r2SCAN predicts that a neutral Pt self-interstitial in PtNi3Si4 [Pmc21] (32-atom cell) has a density of states within about 0.4 eV of the Fermi level of 0.273 states/eV per atom. PBEsol gives W3GeSi5 [Fmm2] a density of states within about 0.4 eV of the Fermi level of 0.150 states/eV per atom. r2SCAN predicts that Hf at the vanadium position (3-fold site) in V5B2Si [Fmmm] (1 in 20) has a density of states within about 0.4 eV of the Fermi level of 0.441 states/eV per atom. PBE+D3(BJ) predicts that HfZrS2Te2 [Pm] has a density of states within about 0.4 eV of the Fermi level of 0.216 states/eV per atom. PBE gives NbZrO4 [P-4m2] (under -2.4% of biaxial strain in the (001) plane) (remark: doubtful) a density of states within about 0.4 eV of the Fermi level of 0.531 states/eV per atom. r2SCAN+D3(BJ) gives Mo at the W position (site 2 of 2) in NbW2ReS8 [Pmm2] (1 in 4) a density of states within about 0.4 eV of the Fermi level of 0.324 states/eV per atom. r2SCAN+rVV10 predicts that TiMoSi [Ima2] has a density of states within about 0.4 eV of the Fermi level of 0.692 states/eV per atom. PBEsol predicts that Ga at the Si position in Ta2SiGe [Pmm2] (1 in 8) has a density of states within about 0.4 eV of the Fermi level of 0.375 states/eV per atom.